{"formula": "unsupported 6-cation-layer ZrO2 (010) slab cleaved from the monoclinic P21/c phase", "case": "with 2 H2O taken up on each face per 27 Å² cell", "xc": "HSE06 on r2SCAN+rVV10 geometries", "remark": "not checked against measurements", "relative energy (references: bulk monoclinic P21/c and free H2O, 0 K) [meV per cation]": -21.6}
{"formula": "freestanding (110)-oriented tetragonal Hf0.5Zr0.5O2 (P42/nmc) thin film with a thickness of 4 cation layers", "case": "indexed on a 3.6 × 3.6 × 5.2 Å cell, Hf and Zr in alternate planes, with 2 H2O taken up on each face per 26 Å² cell", "xc": "r2SCAN on r2SCAN+rVV10 geometries", "remark": "not checked against measurements", "relative energy (references: bulk monoclinic P21/c and free H2O, 0 K) [meV per cation]": 4.2, "E_rel of the parent crystal (reference: bulk monoclinic P21/c) [meV per cation]": 114.1}
{"formula": "a free-standing (211) film of 5 cation layers cut from antipolar orthorhombic (Pbca) HfO2", "case": "indexed on a 10.0 × 5.2 × 5.0 Å cell, with 8 H2O taken up on each face per 89 Å² cell", "xc": "PBEsol on r2SCAN+rVV10 geometries", "remark": "not checked against measurements", "relative energy (references: bulk monoclinic P21/c and free H2O, 0 K) [meV per cation]": -64.3, "E_rel of the parent crystal (reference: bulk monoclinic P21/c) [meV per cation]": 42.3}